Simulation summary

- amorphous InGaZnO4 of low density (5.24 g/cm³), O atom (neighbours Ga at 1.83 Å (which has 4 O), Zn at 1.88 Å (2 O), In at 2.14 Å (5 O); 2.95 Å from the defect) at an O vacancy holding one H (charge 0; as H on metal; the missing O was bonded to 2 In, 1 Ga and 1 Zn; nearest metals Zn at 1.7 Å, Ga at 1.9 Å, In at 2.3 Å, In at 2.6 Å and In at 3.9 Å): r²SCAN (remark: not checked against measurements; a learned potential made the glass; this form is never the stable one in HSE06) ¹⁷O Fermi contact term -11.2 MHz, smallest-magnitude ¹⁷O A-tensor principal component -4.9 MHz, ¹⁷O HFC tensor principal value of intermediate magnitude -5.1 MHz, largest-magnitude ¹⁷O A-tensor principal component -23.6 MHz